DFT results

Q: What does LAK on r2SCAN geometries give for a Ga atom (neighbours O at 1.86, 1.92, 1.96 and 1.98 Å; nearest metal Zn at 2.71 Å; 1.91 Å from the defect) with the most spin in its sphere at an O vacancy (charge +1; the missing O was bonded to 1 In, 1 Ga and 2 Zn; nearest metals Zn at 1.6 Å, Ga at 1.9 Å, Zn at 2.3 Å, In at 3.0 Å and Ga at 3.2 Å) in amorphous InGaZnO4 (remark: not checked against measurements; a learned potential made the glass; the structure isn't a minimum in HSE06; the isotropic part lacks core polarization; this form is never the stable one in HSE06)?
A: The isotropic hyperfine parameter for ⁶⁹Ga is 1153 MHz, the smallest-magnitude ⁶⁹Ga A-tensor principal value is 1093 MHz, the ⁶⁹Ga hyperfine coupling A_yy (intermediate-magnitude principal value) is 1096 MHz and the ⁶⁹Ga hyperfine principal value (largest in magnitude) is 1270 MHz.

Task: estimate the LAK on r2SCAN geometries result for a Ga atom (neighbours O at 1.84, 1.85, 1.86 and 1.88 Å; nearest metal Ga at 3.10 Å; 4.0 Å from the defect) at an O vacancy (charge +1; the missing O was bonded to 3 Ga; nearest metals Ga at 1.7 Å, Ga at 1.9 Å, Ga at 2.0 Å, Ga at 3.1 Å and Ga at 3.4 Å) in Ga2O3 in the amorphous phase (remark: not checked against measurements; a learned potential made the glass; the isotropic part lacks core polarization; this form is never the stable one in HSE06).
Answer: isotropic hyperfine parameter for ⁶⁹Ga 115 MHz, smallest-magnitude ⁶⁹Ga A-tensor principal value 112 MHz, ⁶⁹Ga hyperfine coupling A_yy (intermediate-magnitude principal value) 112 MHz and ⁶⁹Ga hyperfine principal value (largest in magnitude) 122 MHz